With r²SCAN+rVV10 shifted to the HSE06 gap, we obtain for C₃₀H₃₀Dy₂N₂O₁₆ in P-1, no. 2 a static index of refraction (electronic only) of 1.72, an ε_inf of 2.95, an index of refraction at 589 nm of 1.76, a Δn (long-wavelength limit) of 0.056, a Δn at 589 nm of 0.062 and an Abbe no. of 25.

With r²SCAN shifted to the HSE06 gap, we obtain for Ca₄LaO(BO₃)₃ in Cm, no. 8 a static index of refraction (electronic only) of 1.72, an ε_inf of 2.95, an index of refraction at 589 nm of 1.74, a Δn (long-wavelength limit) of 0.029, a Δn at 589 nm of 0.030 and an Abbe no. of 56.

With r²SCAN shifted to the HSE06 gap, we obtain for GaNbO₄ in P2/c, no. 13 a static index of refraction (electronic only) of 2.18, an ε_inf of 4.76, an index of refraction at 589 nm of 2.24, a Δn (long-wavelength limit) of 0.122, a Δn at 589 nm of 0.133 and an Abbe no. of 29.

Calculations on Ra₂GdAg₅S₆ in C2/m, no. 12 with r²SCAN shifted to the HSE06 gap yield a static index of refraction (electronic only) of 2.50, an ε_inf of 6.23, an index of refraction at 589 nm of 2.69, a Δn (long-wavelength limit) of 0.077, a Δn at 589 nm of 0.081 and a threshold energy for direct absorption of 1 per micrometer of 2.55 eV.

Calculations on Cs₂SrPbBr₆ in P4/mmm, no. 123 with r²SCAN shifted to the HSE06 gap + spin-orbit coupling yield a static index of refraction (electronic only) of 1.90, an ε_inf of 3.61, an index of refraction at 589 nm of 2.04, a Δn (long-wavelength limit) of 0.107, a Δn at 589 nm of 0.220 and a threshold energy for direct absorption of 1 per micrometer of 1.89 eV.

With r²SCAN+rVV10 shifted to the HSE06 gap, we obtain for NaZn2AlTe4 in I-42m a static index of refraction (electronic only) of 2.54, an ε_inf of 6.47, an index of refraction at 589 nm of 2.81, a Δn (long-wavelength limit) of 0.009, a Δn at 589 nm of 0.029 and a threshold energy for direct absorption of 1 per micrometer of 2.30 eV.

With r²SCAN shifted to the HSE06 gap, we obtain for PdAuF₅ in P-1, no. 2 a static index of refraction (electronic only) of 2.07, an ε_inf of 4.30, an index of refraction at 589 nm of 2.50, a Δn (long-wavelength limit) of 0.410, a Δn at 589 nm of 0.725 and a threshold energy for direct absorption of 1 per micrometer of 2.17 eV.

With r²SCAN shifted to the HSE06 gap, we obtain for Ag₆CuF₈ in C2/m, no. 12 a static index of refraction (electronic only) of 1.83, an ε_inf of 3.34, an index of refraction at 589 nm of 1.89, a Δn (long-wavelength limit) of 0.043, a Δn at 589 nm of 0.040 and a threshold energy for direct absorption of 1 per micrometer of 2.91 eV.